First-principles data

solid Zn2(C9H18NS2)4 (C9H18NS2 has SMILES CCCCN(CCCC)C(=S)[S-]) (molecular crystal, SG P21/c, 4 f.u./primitive cell, disordered structure treated as ordered) was studied in rev-vdW-DF2, where its mean distance between bonded zinc and sulfur atoms equals 2.375 Å, its shortest S···H contact between neighbouring molecules equals 2.60 Å, its shortest nonbonded H...H distance between molecules equals 2.13 Å, its shortest C···H contact between neighbouring molecules equals 2.74 Å and its shortest Zn···C contact between neighbouring molecules equals 4.13 Å.